1. melt-quenched amorphous InGaZnO$_{4}$ (quench rate 3 K/ps), In atom (bonded to 5 O at 2.07 to 2.24 Å), pristine, quenched model 2: DFT (r2SCAN) (remark: such values missed their lab check, which had only other elements; a learned potential made the glass) QCC C_Q for In-115 -200 MHz, electric-field-gradient (EFG) asymmetry η 0.42
2. amorphous 2:1:1 indium-gallium-zinc oxide, In atom (bonded to 4 O; 3.13 Å from the defect) at an O vacancy (charge +2; the missing O was bonded to 2 In and 1 Zn; nearest metals In at 2.2 Å, Zn at 2.4 Å, In at 2.4 Å, In at 3.1 Å and Zn at 3.2 Å): LAK on r2SCAN geometries (remark: such values missed their lab check, which had only other elements; a learned potential made the glass) QCC C_Q for In-115 -194 MHz
3. amorphous In-Ga-Zn oxide (In:Ga:Zn = 5:1:6), In atom (bonded to 6 O at 2.05 to 2.42 Å), defect-free, quenched sample 3: LAK on r2SCAN geometries (remark: such values missed their lab check, which had only other elements; a learned potential made the glass) QCC C_Q for In-115 248 MHz
4. amorphous 3:1:2 indium-gallium-zinc oxide, In atom (bonded to 5 O; 2.97 Å from the defect) at interstitial H (charge +1; as a hydroxyl; nearest metals In at 2.6 Å, In at 2.7 Å, Ga at 2.9 Å, In at 3.0 Å and Ga at 3.1 Å): DFT (r2SCAN) (remark: such values missed their lab check, which had only other elements; a learned potential made the glass) QCC C_Q for In-115 -192 MHz, electric-field-gradient (EFG) asymmetry η 0.83
5. amorphous In$_{2}$O$_{3}$, In atom (with a share of the trapped electrons; neighbours O at 2.10, 2.11, 2.21 and 2.32 Å; nearest metal In at 2.96 Å; 1.51 Å from the defect) at an O vacancy (charge 0; the missing O was bonded to 3 In; nearest metals In at 1.5 Å, In at 2.0 Å, In at 2.3 Å, In at 3.4 Å and In at 3.6 Å): DFT (r2SCAN) (remark: such values missed their lab check, which had only other elements; a learned potential made the glass; it may ionize in a larger cell) QCC C_Q for In-115 158 MHz, electric-field-gradient (EFG) asymmetry η 0.24
6. amorphous In-Zn-O with In:Zn = 5:1, In atom (bonded to 6 O; 2.62 Å from the defect) at interstitial H (charge -1; as H on metal; nearest metals In at 1.8 Å, In at 2.6 Å, In at 2.7 Å, In at 3.0 Å and In at 3.1 Å): HSE06 on r2SCAN geometries (remark: such values missed their lab check, which had only other elements; a learned potential made the glass; usually not the lowest form at this charge) QCC C_Q for In-115 -327 MHz
7. amorphous In-Zn-O with In:Zn = 1:1, In atom (bonded to 6 O at 2.16 to 2.38 Å), pristine, quenched model 3: DFT (r2SCAN) (remark: such values missed their lab check, which had only other elements; a learned potential made the glass) QCC C_Q for In-115 -145 MHz, electric-field-gradient (EFG) asymmetry η 0.85
8. amorphous 1:3:2 indium-gallium-zinc oxide, In atom (bonded to 5 O; 3.26 Å from the defect) at interstitial H (charge -1; as H on metal; nearest metals In at 1.7 Å, Zn at 1.9 Å, Ga at 2.3 Å, Ga at 2.9 Å and In at 3.3 Å): HSE06 on r2SCAN geometries (remark: such values missed their lab check, which had only other elements; a learned potential made the glass; usually not the lowest form at this charge) QCC C_Q for In-115 162 MHz
9. amorphous In-Ga-Zn oxide (In:Ga:Zn = 4:2:3), In atom (bonded to 6 O; 3.80 Å from the defect) at interstitial H (charge -1; as H on metal; nearest metals Zn at 1.7 Å, Zn at 1.8 Å, In at 2.4 Å, In at 3.2 Å and Ga at 3.2 Å): HSE06 on r2SCAN geometries (remark: such values missed their lab check, which had only other elements; a learned potential made the glass; usually not the lowest form at this charge; includes a lasting rearrangement of the glass) QCC C_Q for In-115 136 MHz
10. amorphous In-Ga-Zn oxide (In:Ga:Zn = 2:1:2), In atom (bonded to 5 O; 3.38 Å from the defect) at interstitial H (charge +1; as a hydroxyl; nearest metals Zn at 2.4 Å, In at 2.5 Å, Ga at 2.5 Å, Ga at 2.5 Å and Zn at 2.6 Å): LAK on r2SCAN geometries (remark: such values missed their lab check, which had only other elements; a learned potential made the glass) QCC C_Q for In-115 -230 MHz
11. amorphous 4:1:1 indium-gallium-zinc oxide, In atom (bonded to 6 O; 3.17 Å from the defect) at interstitial H (charge -1; as a hydroxyl; nearest metals Ga at 2.4 Å, In at 2.6 Å, In at 2.7 Å, In at 2.8 Å and In at 3.2 Å): LAK on r2SCAN geometries (remark: such values missed their lab check, which had only other elements; a learned potential made the glass; metals trap two of the electrons, and in HSE06 such forms are almost never as stable as charge +1; includes a lasting rearrangement of the glass) QCC C_Q for In-115 -279 MHz
12. amorphous In-Ga-O with In:Ga = 1:5, In atom (bonded to 6 O; 3.91 Å from the defect) at an O vacancy (charge 0; the missing O was bonded to 3 Ga; nearest metals Ga at 1.5 Å, Ga at 1.6 Å, Ga at 2.2 Å, Ga at 3.5 Å and Ga at 3.9 Å): HSE06 on r2SCAN geometries (remark: such values missed their lab check, which had only other elements; a learned potential made the glass) QCC C_Q for In-115 137 MHz
13. amorphous 10:1:1 indium-gallium-zinc oxide, In atom (bonded to 6 O at 2.01 to 2.56 Å), pristine, quenched model 4: r2SCAN with semicore states (remark: such values missed their lab check, which had only other elements; a learned potential made the glass) QCC C_Q for In-115 344 MHz
14. amorphous In-Ga-O with In:Ga = 3:1, In atom (bonded to 6 O at 2.12 to 2.23 Å), pristine, quenched model 1: HSE06 on r2SCAN geometries (remark: such values missed their lab check, which had only other elements; a learned potential made the glass) QCC C_Q for In-115 -32 MHz
15. amorphous In-Ga-O with In:Ga = 2:1, In atom (bonded to 6 O; 3.47 Å from the defect) at an O vacancy (charge +2; the missing O was bonded to 2 In and 1 Ga; nearest metals Ga at 1.8 Å, In at 2.5 Å, In at 2.6 Å, In at 2.9 Å and In at 3.4 Å): HSE06 on r2SCAN geometries (remark: such values missed their lab check, which had only other elements; a learned potential made the glass; includes a lasting rearrangement of the glass) QCC C_Q for In-115 185 MHz
16. amorphous 3:1:1 indium-gallium-zinc oxide, In atom (bonded to 6 O at 2.05 to 2.47 Å), pristine, quenched model 4: DFT (r2SCAN) (remark: such values missed their lab check, which had only other elements; a learned potential made the glass) QCC C_Q for In-115 202 MHz, electric-field-gradient (EFG) asymmetry η 0.47